1. interstitial H near the interface of Si3N4 on Si(111), 5.4 Å into the amorphous Si3N4 from interface 1, bonded to 1 N at charge +1, bonded to 1 Si at charge -1, Fermi level at the VBM of Si, against H2 molecules: HISS (remark: one site in one model; not checked against measurements) formation energy (charge +1) -0.11 eV
2. aqueous species Ru(C2H3N3)2(H2O)4²⁺, octahedral, singlet, ligand bound by 2 ring N, protonated at ring N ×2; ligand, in any protonation state: 1,2,4-triazole: ωB97M-V/SMD//B3LYP-D4 with 12 explicit outer waters total intrinsic atomic orbital charge on the outer waters 0.43 e